Simulation summary

We ran PBE on a nanosheet of WMoO6 [Pmn21, no. 31] (1L) (remark: doubtful) and found that its electron affinity is 7.65 eV.
When a Si2GeSn(11-20) slab [R3m, no. 160] (H-terminated 8.2 Å slab) is calculated with PBE, the surface energy relative to the bulk and H2 molecules is 0.109 J/m².
We ran LAK on a HfZrO4(010) slab [P21/m, no. 11] (5.4 Å thin film) and found that its ionization potential is 5.88 eV.
We ran PBEsol on a BaCo2As2(101) slab [I4/mmm, no. 139] (7.4 Å thin film) and found that its mean distance to the nearest neighbour is 2.458 Å, its distance between the film's outermost nuclei is 6.255 Å and its shortest distance between two atoms is 2.230 Å.
When B33 HfNi [Cmcm] is calculated with PBEsol, the volume is 15.6 Å³ per atom.
When a RhCuAl2(110) slab [P4/mmm, no. 123] (4.2 Å thin film) is calculated with PET-OMat-S (machine-learned potential), the surface energy is 1.38 J/m².
When the point defect Va(Ga)⁰ in Ga4AsP3 [P-43m, no. 215] (32-site supercell) is calculated with PBE, the mean outward shift of the defect site's first shell of neighbours is -0.120 Å and the largest shift of a host atom is 0.304 Å.
We ran PBEsol on a CdSiP2(11-20) slab [R3m, no. 160] (5.9 Å thin film) and found that its surface energy is 0.47 J/m².